DFT results

Task: estimate the r2SCAN+rVV10 result for tetragonal TaCuRhZn (I-4m2).
Answer: E_f -0.2 eV atom⁻¹

Q: What does GGA-PBEsol give for tetragonal Cs3AuBr2 (I4/mmm) (lattice parameters set to Cs3AuI2 values)?
A: The theoretical band gap Eg is 2.9 eV.

Q: What does HSE give for W2N (Pmmn)?
A: The theoretical band gap Eg is 0.0 eV.

Q: What does r²SCAN give for cubic NaScRuH6 (F-43m)?
A: The average volume per atom is 8 A^3/atom.